DFT results

According to PBEsol, a (0001)-cut slab of Sn3Ni2 (about 11 Å thick, with Co for the outermost Ni) has a ⟨d_NN⟩ of 2.478 Å, a vertical height h between the lowest and highest atoms of 10.13 Å and a shortest interatomic distance between a substituted site and the remainder of the film of 2.294 Å.

At the r2SCAN level, the (010) surface of OsTe2 in Pnnm (6.4 Å film) shows a ⟨d_NN⟩ of 2.577 Å, a distance between the top and bottom atomic planes of the slab of 5.062 Å and a shortest interatomic distance of 2.532 Å.

According to r2SCAN, a (10-10) slab of Cu4ZrMg3 in R-3m (3.8 Å film) has a ⟨d_NN⟩ of 2.554 Å, a distance between the top and bottom atomic planes of the slab of 3.018 Å and a shortest interatomic distance of 2.478 Å.

According to PBEsol, the (001) surface of Cu4MnTe4 in I-42m (11.8 Å film) has a ⟨d_NN⟩ of 2.497 Å, a distance between the top and bottom atomic planes of the slab of 10.91 Å and a shortest interatomic distance of 2.432 Å.

According to r2SCAN, a (110) slab of InTa3 in P4/mmm (12.1 Å film) has a ⟨d_NN⟩ of 2.807 Å, a distance between the top and bottom atomic planes of the slab of 10.47 Å and a shortest interatomic distance of 2.712 Å.

According to HSE06, a (10-10) slab of PbCa2Br6 in P-31m (18.9 Å film) has a ⟨d_NN⟩ of 2.871 Å, a distance between the top and bottom atomic planes of the slab of 17.48 Å and a shortest interatomic distance of 2.775 Å.

At the r2SCAN level, the (11-20) surface of AgCu3 in R-3m (6.6 Å film) shows a ⟨d_NN⟩ of 2.476 Å, a distance between the top and bottom atomic planes of the slab of 5.930 Å and a shortest interatomic distance of 2.386 Å.

According to HSE06, a (11-20) slab of RaAs2O6 in P-31m (9.9 Å film) has a ⟨d_NN⟩ of 1.877 Å, a distance between the top and bottom atomic planes of the slab of 9.546 Å and a shortest interatomic distance of 1.646 Å.